Simulation summary

PET-OMat-S (machine-learned potential) predicts that BeCd4S2Se3 (Imm2, no. 44) has a cell volume per atom of 25.5 Å3/atom.